Computed values

We ran HSE06 on r2SCAN+rVV10 geometries on wurtzite AlN with 12.5% Sr and 12.5% Hf on the cation sublattice (zero stress, one Al36Sr6Hf6N48 special quasirandom structure (SQS)) (remark: this method missed its lab check) and found that its calculated band gap (counting any defect levels) is 2.54 eV.
When the band of the symmetric N-H stretch of weakly hydrogen-bonded NH2 bonded to Si (3 modes per cell) at the reacting site before the step N-H* + Si(nPr)(OMe)3 → N-Si(nPr)(OMe)2* + MeOH on β-Si3N4(0001) with surface densities of 6.0 nm⁻² for NH2 and 6.0 nm⁻² for NH (1.5 nm² per periodic cell) is calculated with rev-vdW-DF2 (remark: not checked against measurements), the IR intensity per cell from the dynamic dipole normal to the surface is 0.0 km/mol.
When an unsupported 0.83-nm-thick nanosheet with (101) faces, made of iridium monosilicide (Pnma) (12-atomic-layer slab, Ir-terminated on both sides, unrelaxed spacing of 0.21 Å to the subsurface Si layer) is calculated with r2SCAN meta-GGA (remark: magnetic here, unlike the bulk, perhaps spuriously), the relaxed d_1,2 (top layer = 1) is 0.032 Å, the relaxed d_2,3 (top layer = 1) is 0.487 Å and the relaxed d_3,4 (top layer = 1) is 1.054 Å.
When the breakup of surface-bound (CH3)2NNH2 into adsorbed N(CH3)2 and NH2 fragments on the (110) face of molybdenum already carrying 2.7 CH2CHCH2 per square nanometer (slab cell with a surface area of 1.12 nm²) is calculated with harmonic transition-state theory on rev-vdW-DF2 (remark: this method missed its lab check on clean surfaces' barriers; the layer rearranges into a higher form than its reference, and a lower one may exist; may be too fast, as any rise to the separated fragments isn't counted), the log₁₀ of the forward rate constant k_f (s⁻¹) at 200 °C is 9.3, the log₁₀ of the forward rate constant k_f (s⁻¹) at 300 °C is 9.9 and the log₁₀ of the forward rate constant k_f (s⁻¹) at 400 °C is 10.3.
We ran r2SCAN meta-GGA on a Ga atom (bonded to 5 O; to 4 O without the defect; 2.44 Å from the defect) at interstitial H (charge -1; as a hydroxyl; nearest metals Ga at 2.4 Å, Ga at 2.6 Å, Zn at 2.7 Å, Ga at 3.0 Å and Ga at 3.2 Å) in amorphous Ga-Zn oxide (Ga:Zn = 5:1) (remark: not checked against measurements; a learned potential made the glass; metals trap two of the electrons; includes a lasting rearrangement of the glass; without the cell's charged background, about 0.2 eV higher per unit of positive charge; with the core hole its sign may differ) and found that its Ga 1s XPS binding energy shift (initial-state approximation) referenced to the mean of all Ga sites in the defect-free film is -0.14 eV and its initial-state Ga 1s core-level shift (CLS) from the same atom's binding energy in the pristine structure is -0.33 eV.
We ran HISS on an O vacancy near the interface of Hf0.5Zr0.5O2/SiO2 on Si(001) (0.9 Å into the amorphous SiO2 from interface 2, the first interface of SiO2 with Hf0.5Zr0.5O2, at a site bonded to 1 Si + 1 Zr, Fermi level at the VBM of Si, against O2 molecules) (remark: one site in one model; includes a wider rearrangement of the stack; not checked against measurements) and found that its E_f (q = +2) is 2.17 eV.
When an O atom (bonded to 2 In, 1 Ga and 1 Zn; 3.36 Å from the defect) at an O vacancy (charge 0; the missing O was bonded to 2 In and 1 Ga; nearest metals In at 1.5 Å, In at 1.8 Å, Ga at 2.2 Å, In at 3.6 Å and Ga at 3.7 Å) in a-InGaZnO (In:Ga:Zn = 3:2:1) is calculated with r2SCAN meta-GGA (remark: not checked against measurements; a learned potential made the glass; the structure isn't a minimum in HSE06; with the core hole its sign may differ), the O 1s XPS binding energy shift (initial-state approximation) referenced to the mean of all O sites in the defect-free film is 0.35 eV and the initial-state O 1s core-level shift (CLS) from the same atom's binding energy in the pristine structure is 0.23 eV.
We ran r2SCAN+rVV10 on the reaction Hf(NH2)* + Cl* + NH3(g) → Hf(NH2)2* + HCl(g) at a top Hf atom (originally bonded to 4 O and 3 Cl) on chlorinated monoclinic HfO2(-111), with 9.2 Cl per nm² (1.31 nm² cell) (remark: not checked against measurements; a state may be metastable; includes the strain of a crowded layer; may include a rearrangement of the surface) and found that its energy change on ligand uptake is 0.17 eV.
When Zn migration by the interstitial mechanism in NbB2 (P6/mmm) is calculated with r2SCAN meta-GGA, the q_Bader(Zn) at the transition state is 0.03 e, the local magnetic moment on Zn in the transition state is 0 Bohr magnetons, the saddle-point relaxation volume is 20.4 Å3, the nearest zinc-boron distance at the transition state is 1.92 Å and the nearest zinc-niobium distance at the transition state is 2.20 Å.
When an ordered monolayer of the phosphonic acid C18H39O3P (R-PO(OH)2 → RPO3* + H2, R = octadecyl) on bare Al(111) substrate (areal density 3.63 nm⁻², 1-molecule supercell) is calculated with BEEF-vdW on rev-vdW-DF2 geometries (remark: not checked against measurements; a thicker slab binds a little more weakly), the average reaction energy per adsorbate (uncoated surface and gas as reference, negative = favourable) is -4.32 eV.
We ran r2SCAN meta-GGA on O-vacancy defect near the interface between HfO2 and GaAs(110) (4.2 Å into amorphous HfO2 from interface 1, the upper GaAs(110) face against HfO2, site bonded to 4 Hf) (remark: one site in one model; one charge is only metastable; the glass itself may hold the carrier; the defect moves or rebonds away from this site; includes a wider rearrangement of the stack; a lower structure may be missing; the same calculation in HSE06 missed its lab check) and found that its ε(+2/0) − E_VBM, GaAs is 1.19 eV.
When the first intermediate in the aqueous cleavage of the Si-H bond of SiH2(NH2)-H (a cluster model of hydrogen-rich nitride or polysilazane) by HF (3 further explicit waters, etchant at 1 mol/L, associative path; at this point: adduct) is calculated with B3LYP-D4/C-PCM, the d(Si–H) for the bond to the leaving group is 1.482 Å, the new Si–F bond length is 1.766 Å and the angle θ between the newly formed bond and the bond to the leaving group (LG) is 93 deg.